an orthorhombic Ca2O4Pb(010) slab (#55) (on: anion) was studied in r²SCAN, where its adsorption energy of H on an anion equals -0.77 eV.
a monoclinic FeKMo2O8(001) slab (#15) was studied in r2SCAN+U, where its adsorption energy of H on an anion equals -0.06 eV.
Within r²SCAN, a monoclinic K2O9Ti4(100) slab (#12) is found to have an adsorption energy of H on an anion of 0.92 eV.
The (110) surface of BaCaTi2O6 (I4mm) was studied in r²SCAN, where its adsorption energy of H on an anion equals 0.27 eV.
Within r2SCAN+U, a tetragonal AsCrO6Sn(100) slab (#102) is found to have an adsorption energy of H on an anion of -0.52 eV.